DFT results

- BCl3 on 1 ML H-capped Si(111) (one H atop each top Si), molecular adsorption, coverage 0.87 nm⁻²: RPBE-D3//r2SCAN+rVV10 (remark: not checked against measurements) E_slab+ads − E_slab − E_ads,free -0.25 eV
- SiH4 adsorbate on the (101) surface of α-cristobalite SiO2 with a single silanol coverage of 4.9 per nm², molecular adsorption, coverage 0.61 nm⁻²: RPA@PBEsol//r2SCAN+rVV10 (remark: not checked against measurements) E_slab+ads − E_slab − E_ads,free -0.15 eV
- SiH3 adsorbed on hydroxylated monoclinic HfO2(-111), with 2.3 terminal OH and 2.3 bridging OH per nm², coverage 0.76 per nm², intact: ωB97M-V//r2SCAN+rVV10 (remark: not checked against measurements) E_slab+ads − E_slab − E_ads,free -0.97 eV
- PCl3 adsorbed on the clean α-Al2O3(0001) surface, molecular adsorption, coverage 0.73 nm⁻²: rev-vdW-DF2//r2SCAN+rVV10 (remark: not checked against measurements; at best metastable, as a reacted form is lower in r2SCAN+rVV10) E_slab+ads − E_slab − E_ads,free -0.68 eV